DFT results

When Fe$_5$Ni$_6$Ge (iron nickel germanide) (Immm) is calculated with PBEsol, the net magnetic moment μ is 1.29 μB/atom.

We ran MACE-MPA-0 (machine-learned potential) on U2Fe2Sn (P4/mbm) and found that its E$_f$ is -0.14 eV/atom.

We ran HSE12 on 1T-hafnium ditelluride and found that its average DOS within approximately ±0.4 eV of the Fermi level is 0.094 states/eV per atom.

We ran vdW-DF-cx on Ga substituting for Ni (next to 3 Co, 3 Cu and 6 Ni) in CoNiCu2 (P3m1) (25% Ga) and found that its average DOS within approximately ±0.4 eV of the Fermi level is 0.766 states/eV per atom, its electron spin polarization in an energy window around E$_F$ is -29.20 %, its M$_{tot}$ per cell is 6.555 μ_B and its maximum local spin moment is 1.648 μ_B.

When a Ga atom occupying a Sn lattice site in a sheet of SnSe (tin monoselenide) (substituted fraction x = 1/18) is calculated with N12-SX, the maximum local spin moment is 0.214 μ_B.

When the La-Zn-Al compound La$_3$Zn$_2$Al (P4/mmm) is calculated with PBEsol, the E$_f$ is -0.29 eV/atom.

We ran PBEsol on Ge$_2$BiSbSe$_5$ (Cm) and found that its V/N is 25.9 Å³ per atom.

When an Al atom occupying a Si lattice site (next to 3 Ge and 1 Si) in ordered Ge$_{0.75}$Si$_{0.25}$ (C2) (substituted fraction x = 1/6) is calculated with GFN1-xTB (tight binding), the calculated widest DOS gap near the Fermi level E$_F$ is 0.261 eV and the calculated energy gap between occupied and unoccupied states is 0.000 eV.

When the (100) surface of ScTe$_2$ (scandium telluride) (Immm) (11.7 Å thick film) is calculated with HSE06 (remark: doubtful), the average DOS within approximately ±0.2 eV of the Fermi level is 0.320 states/eV per atom.

We ran rev-vdW-DF2 on the (100) surface of In2Ga3As2Sb3 (Imm2) (8.6 Å film) (remark: doubtful: it includes the strain energy of another functional's geometry) and found that its γ$_{surf}$ is 0.54 J/m2.

When a neutral vacant Te site (site 5 of 5) in ordered Sn$_{0.375}$Ge$_{0.625}$Se$_{0.375}$Te$_{0.625}$ (Pm) (32-atom supercell) is calculated with HSE06, the calculated energy gap between occupied and unoccupied states is 0.000 eV.

When ScMnRuSi$_2$ (scandium manganese ruthenium silicide) (I$\bar{4}$m2) is calculated with PBEsol, the net magnetic moment μ is 0.53 μB/atom.